First-principles data

(11-1) monoclinic BaGa$_2$Si$_2$O$_8$ surface (#15), top layer GaSi, then 2 O, from the bulk band edges; DFT (r2SCAN); valence band maximum below the vacuum level: 7.21 eV
beta-Si$_3$N$_4$, $\mathrm{Mg_{Si}}$ center; hybrid DFT (HSE06) (remark: further charges may be stable); luminescence band width at 300 K for capture of an electron by the defect with charge -1: 0.69 eV
WZ GaAs, $\mathrm{O_{As}}$ center, defect formation energy minimized over growth conditions; r2SCAN with HSE06 band edges (remark: further charges may be stable); formation energy with the Fermi level at midgap: 2.30 eV
(010) triclinic Ag$_3$Cu$_3$P$_2$S$_8$ surface (#1), top layer 2 S, then AgCu, from the bulk band edges; DFT (r2SCAN); electron affinity (EA): 3.82 eV
β-Ga$_2$O$_3$ (#12), ($\mathrm{In_{Ga}}$–$\mathrm{Ca_{Ga}}$) defect complex; hybrid DFT (HSE06); binding energy of the complex for Fermi level at the host's own trapped hole's level (positive if bound): 0.05 eV; binding energy of the complex for Fermi energy at mid-gap (positive if bound): 0.02 eV; binding energy of the complex for Fermi energy at the conduction band edge (positive if bound): 0.02 eV; binding energy of the complex for neutral pair from neutral constituents (positive if bound): 0.03 eV
(001) orthorhombic Rb$_2$PtS$_2$ surface (#71), top layer Rb, then PtS$_2$, from the bulk band edges; r2SCAN+rVV10 (remark: The ionisation energy lies outside the usual range, so it may be wrong); electron affinity (EA): 0.29 eV
(001) orthorhombic La$_3$NbO$_7$ surface (#20), top layer La$_2$O$_3$, then O, from the bulk band edges; DFT (r2SCAN); electron affinity (EA): 0.66 eV
(10-10) hexagonal AcCl$_3$ surface (#176), top layer Cl, then Cl and Ac, from the bulk band edges; hybrid DFT (HSE06); electron affinity (EA): 2.33 eV
chalcopyrite AgAlS2 (I-42d), Sr on Ag's site, in the growth that favours it most; r2SCAN with HSE06 band edges; formation energy with the Fermi level at midgap: 1.52 eV
trigonal VBrCl (#156); r2SCAN+U+rVV10; E$_{exf}$: 13.6 meV/Å^2; E$_{exfoliation}$: 53 meV/atom; electrostatic potential step across the monolayer: 0.17 eV; layer height h from lowest to highest nucleus: 2.90 Å
rutile SnO$_2$ (#136), $\mathrm{O_{i}}$ center; DD-RSH-CAM; (+/2+) CTL above the VBM: 1.21 eV; (+/2+) CTL below the CBM: 2.94 eV; (0/+) CTL above the VBM: 1.92 eV; (0/+) CTL below the CBM: 2.23 eV
(100) triclinic FeMo$_3$S$_4$ surface (#2), top layer Fe, then S; DFT (r2SCAN); outward shift δz of outer Fe atoms with respect to mid-slab: -1.67 Å
(10-11) AlB2-type BaGa$_2$ surface, top layer Ga, then Ba; DFT (r2SCAN); outward shift δz of outer Ga atoms with respect to mid-slab: -0.35 Å
(011) orthorhombic Sb$_2$Te$_2$S surface (#62), top layer Te, then Sb; r2SCAN+rVV10; surface formation energy: 0.30 J/m^2
monoclinic ZrO2 (P21/c), Mg on Zr's site next to Sc on Zr's site; PBE0 (remark: the host may rearrange around Mg_Zr–Sc_Zr(0); the host may rearrange around Mg_Zr(+1)); binding energy of the complex for $\mathrm{Mg_{Zr}}^{+}$ + $\mathrm{Sc_{Zr}}^{-}$ → ($\mathrm{Mg_{Zr}}$-$\mathrm{Sc_{Zr}}$)$^{0}$ (positive if bound): 0.79 eV
orthorhombic HgBeSe$_2$ (#33), $\mathrm{V_{Se}}$ center, Wyckoff position 4a (0.11, 0.15, 0.6); DD-RSH-CAM (remark: further charges may be stable); (0/2+) CTL above the VBM: 1.16 eV; (0/2+) CTL below the CBM: 1.08 eV; (2−/0) CTL above the VBM: 2.04 eV; (2−/0) CTL below the CBM: 0.20 eV
C6H7BrN2O3Pb (P21/c), (100) surface, ending in Br over H; r2SCAN+rVV10; surface formation energy: 0.21 J/m^2
orthorhombic LaAlO$_3$ (#63); r2SCAN with HSE06 band edges (remark: only lower bounds); Fermi-level limit for hole doping measured upward from the top of the valence band: 1.24 eV; E$_C$ − E$_F$ at the n-type dopability limit: 0.15 eV
triclinic Hf$_3$TiO$_8$ (#2), $\mathrm{Cr_{Hf}}$ center, 2i site at (0.22, 0.79, 0.77); hybrid DFT (HSE06); luminescence band width at 300 K for capture of an electron by the defect with charge 0: 0.76 eV
orthorhombic Ca$_2$Ge (#62), $\mathrm{V_{Ge}}$ center; r2SCAN with HSE06 band edges (remark: further charges may be stable); number of unpaired electrons in the +2 charge state: 0.00; number of unpaired electrons in the +1 charge state: 1; number of unpaired electrons in the 0 charge state: 2
InGaZnO4 (P2/m), Li on Zn's site next to a vacancy of In, an ordered alloy; DFT (r2SCAN) (remark: Li_Zn–v_In(0) can rearrange into a lower defect; the host may rearrange around Li_Zn–v_In(0); Li_Zn–v_In can rearrange into a lower defect; the host may rearrange around v_In(0)); binding energy of the complex for $\mathrm{Li_{Zn}}^{0}$ + $\mathrm{V_{In}}^{0}$ → ($\mathrm{Li_{Zn}}$-$\mathrm{V_{In}}$)$^{0}$ (positive if bound): 0.64 eV
orthorhombic Ge$_2$ON$_2$ (#36), $\mathrm{C_{N}}$ center; r2SCAN with HSE06 band edges (remark: further charges may be stable); number of unpaired electrons in the 0 charge state: 1; number of unpaired electrons in the -1 charge state: 0.00
(100) cubic LaScF$_6$ surface (#225), top layer F, then LaScF$_4$, from the bulk band edges; hybrid DFT (HSE06); valence band maximum below the vacuum level: 11.24 eV
Y2BiSb (R-3m), (0001) surface, ending in half a plane of Bi over Y; r2SCAN+rVV10; isotropic surface stress f (tensile positive): 0.2 N/m